{"compound": "hydroxylated α-cristobalite SiO2(101) (single silanols, 4.9 OH/nm²)", "system": "C atom (in C5H5Ru; bonded to H, 2 C and Ru; one of 5 alike) of the adsorbed product of the step O-H* + RuCp2 → O-Ru(C5H5)* + CpH, surface coverage 0.61 nm⁻²", "method": "PBEsol ΔSCF on r²SCAN+rVV10 geometries", "remark": "not checked against measurements; the product may have lower forms", "core-level C 1s binding-energy shift (relative to C bonded to H, 2 C and Ru in gaseous RuCp2) [eV]": 0.48}
{"compound": "gaseous Fe(allyl)2", "system": "name: bis(allyl)iron", "method": "B2GP-PLYP-D3(BJ)//ωB97X-D3(BJ)", "remark": "not checked against measurements", "adiabatic ionization energy (AIE) including structural rearrangement of the cation [eV]": 6.38}
{"compound": "gas-phase reaction IrI3 + SiH4 → IrHI2 + SiH3I", "method": "PBE0-D3(BJ)", "remark": "not checked against measurements; a ground state's spin is unsure", "heat of reaction at 298 K (ΔH, negative if exothermic) [kJ/mol]": -37.4, "entropy change of the reaction at 298 K and 1 bar [J/(mol K)]": 19}
{"compound": "the gas-phase dissociative electron attachment e⁻ + n-Si4H10 → SiH3SiHSiH2SiH3⁻ + H", "system": "parent molecule: tetrasilane", "method": "ωB97M-V//ωB97X-D3(BJ)", "remark": "not checked against measurements", "thermodynamic energy threshold E_thr at 0 K [eV]": 1.30}
{"compound": "non-polar orthorhombic (Pbcn) Hf0.5Zr0.5O2 with Sc on 3.12% of the cation sites and Ta on 3.12% of the cation sites", "system": "stress-free, one quasi-random Hf15Zr15ScTaO64 cell", "method": "r²SCAN+rVV10", "volume per cation [Å^3]": 36.55}
{"compound": "baddeleyite-type HfO2", "system": "interstitial Au atom (Au_i), net charge +3 e", "method": "r2SCAN meta-GGA", "average partial charge from Bader analysis of 4 oxygen atoms 2.0 Å away from the defect center [e]": -1.12, "average partial charge from Bader analysis of 2 hafnium atoms 2.6 Å away from the defect center [e]": 2.59, "average partial charge from Bader analysis of 2 oxygen atoms 2.7 Å away from the defect center [e]": -1.34, "average partial charge from Bader analysis of 2 hafnium atoms 3.0 Å away from the defect center [e]": 2.65, "average partial charge from Bader analysis of 2 oxygen atoms 3.1 Å away from the defect center [e]": -1.35, "average partial charge from Bader analysis of 2 hafnium atoms 3.3 Å away from the defect center [e]": 2.65}
{"compound": "non-crystalline In–Ga–Zn oxide with [In]:[Ga]:[Zn] = 2:1:2", "system": "O atom (bonded to 2 In, 1 Ga and 1 Zn at 1.88 to 2.32 Å), quenched, defect-free, sample ID 3", "method": "LAK on r²SCAN geometries", "remark": "such values missed their lab check; a learned potential made the glass", "C_Q (e²qQ/h) of ¹⁷O [MHz]": 3.00}
{"compound": "ring species cyclo[C(CHCH3)CHCHCHCH] adsorbed on Si-terminated IrSi(011), axes ordered b < a < c", "method": "r²SCAN+rVV10//rev-vdW-DF2", "remark": "the same calculation in rev-vdW-DF2 missed its lab check", "E_ads (negative if bound) [eV]": -2.66, "formation energy referenced to gas-phase CH4 and H2 [eV]": 6.68}